Simulation summary

CsTl₂In₃Br₆ in C2/m / r2SCAN+rVV10 shifted to the HSE06 gap / refractive index at 589 nm at 10° to the c axis: 2.49 / n (E ∥ b, λ = 589 nm): 2.54 / refractive index n for 589 nm light polarised nearly normal to the b–c plane: 2.59